Calculated properties

## Pd₁₇Se₁₅ (100) surface in Pm-3m
r²SCAN results
surface energy γ: 0.75 J/m^2

## BaMn₃O₆ in C2
r²SCAN results
magnetization M: 0.10 μB per atom

## ScTi2N2 in C2/m, neutral N vacancy, N-rich
r²SCAN results
E_form: 4.39 eV

## ordered Sn₀.₅Ge₀.₅O₂ in P2₁/c
r²SCAN results
modulus of rigidity: 118 GPa
E: 301 GPa

## Cu₈Ag (110) surface in I4/mmm
r²SCAN results
r2SCAN energy change on adsorption of H₂O without dissociation: -0.36 eV

## V₂Ru (211) surface in I4/mmm
r²SCAN results
vacuum work function: 4.02 eV

## Sr₂GeO₄ in Pna2₁, cobalt interstitial defect (Coᵢ)
r2SCAN, against HSE06's band edges results
EC − ED: 1.27 eV
acceptor level above the VBM: 4.45 eV
depth of the deepest CTL from the closest band edge: 2.55 eV

## ScSb15Br48 in Cm, (11-1) surface
r2SCAN+rVV10 results
surface energy γ: 0.19 J/m^2

## VCo₂Ni (0001) surface in R-3m
RPBE results
H adsorption energy (RPBE): -0.57 eV

## Y3Pd2 in R-3
r²SCAN results
volume per atom: 24.5 Å³ per atom

## Pt₁₅GaB₁₆ in Cm
r²SCAN results
magnetization M: 0.00 μB per atom

## K₂HfO₃ in P6₃/mcm
HSE results
computed minimum direct band gap: 5.77 eV